With hybrid DFT (HSE06), we obtain for TaAu3 (#187) an elastic constant C13 of 116.7 GPa, an elastic constant C33 of 244.2 GPa, an elastic constant C44 of 35.52 GPa, a Poisson's ratio (Hill average) of 0.379, a longitudinal speed of sound in a polycrystal of 3.413 km/s and a transverse speed of sound in a polycrystal of 1.508 km/s.

With DFT (PBEsol), we obtain for HfIr (P4/mmm) an elastic constant C13 of 195.6 GPa, an elastic constant C33 of 343.0 GPa, an elastic constant C44 of 72.48 GPa, a Poisson's ratio (Hill average) of 0.364, a longitudinal speed of sound in a polycrystal of 4.172 km/s and a transverse speed of sound in a polycrystal of 1.928 km/s.

With DFT (PBEsol), we obtain for AlTaN2O (#99) (external pressure of 10 GPa) an elastic constant C13 of 125.3 GPa, an elastic constant C33 of 142.8 GPa, an elastic constant C44 of 31.02 GPa, a Poisson's ratio (Hill average) of 0.323, a longitudinal speed of sound in a polycrystal of 5.894 km/s and a transverse speed of sound in a polycrystal of 3.014 km/s.

Calculations on NbOF2 (#123) with DFT (PBEsol) yield an elastic constant C13 of 28.87 GPa, an elastic constant C33 of 548.1 GPa, an elastic constant C44 of 27.59 GPa, a Poisson's ratio (Hill average) of 0.326, a longitudinal speed of sound in a polycrystal of 7.536 km/s and a transverse speed of sound in a polycrystal of 3.829 km/s.

With HISS, we obtain for K5AgO2Po (#123) an elastic constant C13 of 16.18 GPa, an elastic constant C33 of 44.03 GPa, an elastic constant C44 of 7.70 GPa, a Poisson's ratio (Hill average) of 0.302, a longitudinal speed of sound in a polycrystal of 3.385 km/s and a transverse speed of sound in a polycrystal of 1.803 km/s.

With rVV10, we obtain for HfSHCl (#160) an elastic constant C13 of 10.08 GPa, an elastic constant C33 of 46.04 GPa, an elastic constant C44 of 8.61 GPa and a Poisson's ratio (Hill average) of 0.265.

With DFT (r2SCAN), we obtain for Ti3NbRu3Co (#99) an elastic constant C13 of 146.4 GPa, an elastic constant C33 of 355.3 GPa, an elastic constant C44 of 90.57 GPa, a largest spin moment on one atom of 1.670 μB, a Poisson's ratio (Hill average) of 0.298 and a longitudinal speed of sound in a polycrystal of 6.404 km/s.

Calculations on V4TiSSe9 (#156) with rVV10 yield an elastic constant C13 of 19.71 GPa, an elastic constant C33 of 45.25 GPa, an elastic constant C44 of 14.27 GPa, a largest spin moment on one atom of 0.873 μB and a Poisson's ratio (Hill average) of 0.238.